First-principles data

r²SCAN predicts that SnZrNa4Se6 in P1 (remark: doubtful: it includes the strain energy of another functional's geometry) has an energy of mixing from Na2SnSe3 and Na2ZrSe3 in the P-1 structure of 9.743 meV/atom.